SrNbO3 in Pnma, (100) surface, 11.3 Å film / DFT-HSE06 / DOS within ~0.2 eV of EF: 0.327 states/eV per atom
tetragonal Sc2SnZn2(1 0 0) surface in P4/mbm, 6.8 Å thick film / r2SCAN+SOC / DOS within ~0.2 eV of EF: 0.663 states/eV per atom
hexagonal IrV3Zr2(10-10) surface in P63/mmc, 4.4 Å thick film / DFT-PBEsol / DOS within ~0.2 eV of EF: 1.669 states/eV per atom
orthorhombic CuLaNiY(0 1 0) surface in Amm2, 7.5 Å thick film / DFT-r2SCAN / DOS within ~0.2 eV of EF: 0.652 states/eV per atom
tetragonal Ir8W(0 0 1) surface in I4/mmm, 3.8 Å thick film / DFT-PBEsol (remark: doubtful) / DOS within ~0.2 eV of EF: 1.646 states/eV per atom
tetragonal FeNi2Pt(1 0 0) surface in I-4m2, 7.3 Å thick film / r2SCAN+rVV10 / DOS within ~0.2 eV of EF: 0.803 states/eV per atom / spin polarisation near the Fermi level: -71.04 % / maximum site-projected spin moment: 3.415 Bohr magnetons
PtNi5 in P4/mmm / optPBE-vdW / DOS within ~0.2 eV of EF: 1.662 states/eV per atom / spin polarisation near the Fermi level: -73.41 % / maximum site-projected spin moment: 0.656 Bohr magnetons
TiNbPdZn in P4mm, (110) surface, 4.0 Å film / r2SCAN+D3(BJ) (remark: doubtful) / DOS within ~0.2 eV of EF: 0.896 states/eV per atom
Se in Pm-3m / DFT-r2SCAN / DOS within ~0.2 eV of EF: 0.478 states/eV per atom / average vF: 16.35 10⁵ m/s
monoclinic Au2Ga4Sr3(0 1 0) surface in C2/m, 9.0 Å thick film / HSEsol / DOS within ~0.2 eV of EF: 0.521 states/eV per atom
NbGe2 in P6422, (0001) surface, 13.5 Å film / HSE12 / DOS within ~0.2 eV of EF: 0.519 states/eV per atom
Rh5V, slab cut parallel to the (010) plane, roughly 11 Å in thickness, outermost Rh sites occupied by Ru / DFT-HSE06 / DOS within ~0.2 eV of EF: 0.776 states/eV per atom
orthorhombic Rh3V2(0 0 1) surface in Immm, 13.7 Å thick film / DFT-r2SCAN / DOS within ~0.2 eV of EF: 1.026 states/eV per atom
tetragonal NiPt8(1 0 0) surface in I4/mmm, 12.3 Å thick film / DFT-r2SCAN / DOS within ~0.2 eV of EF: 1.324 states/eV per atom / spin polarisation near the Fermi level: -21.41 % / maximum site-projected spin moment: 1.188 Bohr magnetons
tetragonal CaP2Pd4(0 0 1) surface in P42/mnm, 7.4 Å thick film / rev-vdW-DF2 / DOS within ~0.2 eV of EF: 0.896 states/eV per atom
monoclinic N5Zr4(0 0 1) surface in C2/m, 6.8 Å thick film / DFT-PBEsol / DOS within ~0.2 eV of EF: 0.247 states/eV per atom